DFT results

At the DFT-PBEsol level, a neutral vacant lanthanum site (VLa) in LaPt3Sn (P4mm, #99) (30 atoms/cell) shows a density of states within about 0.4 eV of the Fermi energy of 0.411 states/eV per atom.
According to rMS-RPBEl, a sulfur atom occupying a nitrogen lattice site (SN) (site 2 of 2) in TaWN (P31m, #157) (1/9 substitution) has a density of states within about 0.4 eV of the Fermi energy of 0.489 states/eV per atom.
At the DFT-r2SCAN level, Sn substituting for Si (9-fold site) in BaRh6Si4 (P-6m2) (25% Sn) shows a density of states within about 0.4 eV of the Fermi energy of 0.360 states/eV per atom.
At the DFT-PBEsol level, a neutral vacant selenium site (VSe) (site 1 of 4) in HfZr2TaSe8 (C2/m, #12) (24 atoms/cell) shows a density of states within about 0.4 eV of the Fermi energy of 0.355 states/eV per atom.
At the TM level, a silicon atom occupying a germanium lattice site (SiGe) (next to 4 Ge and 4 Zr) in ZrAuGe2 (P4/nmm, #129) (1/16 substitution) shows a density of states within about 0.4 eV of the Fermi energy of 0.444 states/eV per atom.
According to DFT-r2SCAN, Co substituting for Ni in Zr5NiSb3 (P63/mcm) (16.7% Co) has a density of states within about 0.4 eV of the Fermi energy of 0.642 states/eV per atom.
At the DFT-HSE06 level, α-ferrous molybdate (C2/m, #12) shows a density of states within about 0.4 eV of the Fermi energy of 0.025 states/eV per atom, an electron spin polarization in an energy window around EF of -96.78 % and a maximum local spin moment of 3.534 μB.
At the DFT-HSE06 level, neutral interstitial hydrogen (H_i) in Nb2IrRh (P4/mmm, #123) (32 atoms/cell) shows a density of states within about 0.4 eV of the Fermi energy of 0.637 states/eV per atom.
At the DFT-HSE06 level, Al substituting for B in IrB (P63/mmc) (1 in 16) shows a density of states within about 0.4 eV of the Fermi energy of 0.113 states/eV per atom.
According to DFT-HSE06, a neutral vacant tin site (VSn) in PtSnTe (Pca21, #29) (24 atoms/cell) has a density of states within about 0.4 eV of the Fermi energy of 0.168 states/eV per atom.
According to WC, Se (Pm-3m) has a density of states within about 0.4 eV of the Fermi energy of 0.525 states/eV per atom.
According to DFT-r2SCAN, LaZn4 (Cmcm, #63) has a density of states within about 0.4 eV of the Fermi energy of 0.559 states/eV per atom.
At the r2SCAN+SOC level, an indium atom occupying a silver lattice site (InAg) (site 1 of 4) in Ag4Cu3Al (R3m, #160) (1/16 substitution) shows a density of states within about 0.4 eV of the Fermi energy of 0.272 states/eV per atom.
According to DFT-PBEsol, a sulfur atom occupying an oxygen lattice site (S_O) (next to 1 Hf and 2 V) in V4HfTiO10 (Amm2, #38) (1/30 substitution) has a density of states within about 0.4 eV of the Fermi energy of 0.581 states/eV per atom, an electron spin polarization in an energy window around EF of 94.33 %, a cell spin magnetic moment of 24 μB and a maximum local spin moment of 1.541 μB.
At the DFT (LDA) level, TiVMo2Pd2 (Imma, #74) shows a density of states within about 0.4 eV of the Fermi energy of 0.729 states/eV per atom.
At the BEEF-vdW level, an arsenic atom occupying a silicon lattice site (AsSi) (site 1 of 2) in CaLaAgSi3 (Fmmm, #69) (1/12 substitution) shows a density of states within about 0.4 eV of the Fermi energy of 0.411 states/eV per atom.
At the DFT-r2SCAN level, a mercury atom occupying an indium lattice site (HgIn) (site 1 of 5) in ordered BaIn3.5Al0.5 (C222, #21) (1/21 substitution) shows a density of states within about 0.4 eV of the Fermi energy of 0.278 states/eV per atom.
At the optB88-vdW level, a phosphorus atom occupying a sulfur lattice site (P_S) (site 2 of 3) in MoVS3Se (Pmm2, #25) (1/12 substitution) shows a density of states within about 0.4 eV of the Fermi energy of 0.450 states/eV per atom.
At the DFT-r2SCAN level, WSnS2Te2 (P1, #1) shows a density of states within about 0.4 eV of the Fermi energy of 0.288 states/eV per atom.
According to DFT-PBEsol, an arsenic atom occupying a phosphorus lattice site (AsP) in tricopper phosphide (P63cm, #185) (1/6 substitution) has a density of states within about 0.4 eV of the Fermi energy of 0.174 states/eV per atom.
At the r2SCAN+D3(BJ)-ATM level, a lithium atom occupying a palladium lattice site (LiPd) in CaPd4Sn2 (I4/mcm, #140) (1/16 substitution) shows a density of states within about 0.4 eV of the Fermi energy of 0.381 states/eV per atom.
According to DFT-r2SCAN, a neutral vacant aluminum site (VAl) (site 3 of 3) in CoAg3Al3 (R3m, #160) (28 atoms/cell) has a density of states within about 0.4 eV of the Fermi energy of 0.368 states/eV per atom, an electron spin polarization in an energy window around EF of -13.50 %, a cell spin magnetic moment of 6.814 μB and a maximum local spin moment of 1.755 μB.
At the HISS level, Ti2CoPd (P4/mmm, #123) shows a density of states within about 0.4 eV of the Fermi energy of 0.419 states/eV per atom, an electron spin polarization in an energy window around EF of 42.38 % and a maximum local spin moment of 1.747 μB.
According to DFT-PBEsol, La4GeTe3 (Cmmm) has a density of states within about 0.4 eV of the Fermi energy of 0.469 states/eV per atom.